[OFR2] HfN6Nb2V3 (P3m1), neutral Hf on the Nb site (site 2 of 2), 48-atom cell: density of states N(E) averaged over approximately E_F ± 0.4 eV = 0.382 states/eV per atom
[r2SCAN meta-GGA] PdSmZn (P-62m): enthalpy of formation = -0.67 eV per atom
[OFR2] AlC2Nb2W (P6_3mc), neutral Al on the W site, 48-atom cell: density of states N(E) averaged over approximately E_F ± 0.4 eV = 0.364 states/eV per atom
[r2SCAN meta-GGA] GaNi14V (P4/mmm), neutral Ni vacancy defect (site 5 of 5), 32-atom cell (remark: doubtful): density of states N(E) averaged over approximately E_F ± 0.4 eV = 0.994 states/eV per atom, spin polarization near the Fermi level = -62.16 %, net spin magnetic moment per cell = 12.49 Bohr magnetons, maximum spin magnetic moment on a single atom = 0.958 Bohr magnetons
[HSE06 hybrid DFT] AcKSeTe(11-20) surface (R3m), 9.3 Å film: calculated direct gap E_g,dir = 2.813 eV
[r2SCAN meta-GGA] Fe2MnNi (P-6m2), neutral Fe on the Ni site, 36-atom cell: average outward displacement of the defect's nearest neighbors = 0.017 Å, maximum host-atom displacement = 0.060 Å
[HISS] Pt3AuSb8 (R-3): calculated bandgap energy = 0.00 eV
[r2SCAN meta-GGA] Ge4Pd2Sc3 (C2/m): lattice parameter along the a axis = 10.55 Å, lattice parameter b = 4.079 Å, c lattice constant = 7.940 Å
[DFT-LDA] MnRh2Zr (Fm-3m), neutral Zr vacancy defect, 32-atom cell: density of states N(E) averaged over approximately E_F ± 0.4 eV = 0.533 states/eV per atom, spin polarization near the Fermi level = 19.47 %, net spin magnetic moment per cell = 37.28 Bohr magnetons, maximum spin magnetic moment on a single atom = 3.755 Bohr magnetons
[GGA-PBEsol] AsB, (110)-oriented film, about 12 Å thick, with P for the outermost As: calculated bandgap energy = 0.00 eV
[GGA-PBEsol] Ag8In3Sr3 (C2/m), Zn incorporated on the In sublattice (next to 6 Ag and 2 In), 1 in 6: density of states N(E) averaged over approximately E_F ± 0.4 eV = 0.432 states/eV per atom
[GGA-PBEsol] Al3RhS6 (R-3): harmonic mean of the directional hole effective masses = 2.476 m0, arithmetic mean of the Voigt and Reuss shear moduli = 50.74 GPa, VRH Young's modulus = 126.4 GPa, single-crystal elastic constant C11 = 166.9 GPa, single-crystal elastic constant C12 = 47.54 GPa
[AM05] Ca4MgSr, (110)-oriented film, about 8 Å thick (on the ordered crystal's own axes), with Cd for the outermost Ca: electron work function = 2.27 eV
[HSE06 hybrid DFT] Tl2ReCl6 (Fm-3m), (111) surface, 16.9 Å film (remark: not the ground state): nearest-neighbor distance averaged over all atoms = 2.592 Å, z_max − z_min of the slab's atomic positions = 14.34 Å, minimum distance between any two atoms = 2.343 Å
[AM05] C2N3Nb4V (P3m1), Co incorporated on the vanadium sublattice, 1 in 4 (remark: doubtful): net spin magnetic moment per cell = 0.997 Bohr magnetons
[vdW-DF-C09] La7Ir2Te2 (Imm2): density of states N(E) averaged over approximately E_F ± 0.4 eV = 1.031 states/eV per atom
[HLE17] Bi2Ge3O9 (P6_3/m), Be incorporated on the Bi sublattice, 1 in 4: net spin magnetic moment per cell = 0.971 Bohr magnetons, maximum spin magnetic moment on a single atom = 0.085 Bohr magnetons
[BEEF-vdW] Ir4NiW5(110) surface (P4/mmm), 7.7 Å film: electron work function = 4.95 eV
[GGA-PBEsol] Ca2IrRuSn4 (Pm): density of states N(E) averaged over approximately E_F ± 0.4 eV = 0.473 states/eV per atom
[GGA-PBEsol] V (Im-3m), Ge substitutional, 1 in 32: substitution energy = -1.27 eV
[r2SCAN meta-GGA] In2AlBSb4 (Cm): minimum distance between any two atoms = 2.284 Å
[HSE06 hybrid DFT] MoNb5Sn2 (P-4m2), vanadium incorporated on the Nb sublattice (site 1 of 2), 10% V: density of states N(E) averaged over approximately E_F ± 0.4 eV = 0.766 states/eV per atom
[HSE06 hybrid DFT] Ge2HfNi (P4/nmm), neutral Hf on the Ni site, 32-atom cell: density of states N(E) averaged over approximately E_F ± 0.4 eV = 0.381 states/eV per atom
[r²SCAN+D3(BJ)-ATM] CaPS3, neutral S on the P site in a sheet, 40-atom cell (remark: doubtful): electron affinity = 4.71 eV